Computed values

compound & system & functional & result \\
\hline
single Sc-for-Ti substitution 2.8 Å deep in the Si/Ti-terminated C54-TiSi2(131) slab & axes a < b < c & rev-vdW-DF2 & h_Sc above the clean-surface top atomic plane -2.77 angstrom; Δr(Sc) relative to the lattice site 0.05 angstrom; shortest Sc–Si distance 2.60 angstrom; shortest Sc–Ti distance 3.11 angstrom; AIM atomic charge q_Sc 1.24 e; maximum atomic displacement d_max in the host 0.12 angstrom \\
single Sc-for-Mo substitution 2.4 Å under the terminating Si plane of Mo3Si(110) & - & rev-vdW-DF2 & h_Sc above the clean-surface top atomic plane -2.37 angstrom; Δr(Sc) relative to the lattice site 0.04 angstrom; shortest Sc–Mo distance 2.50 angstrom; shortest Sc–Si distance 2.58 angstrom; AIM atomic charge q_Sc 1.18 e; maximum atomic displacement d_max in the host 0.11 angstrom \\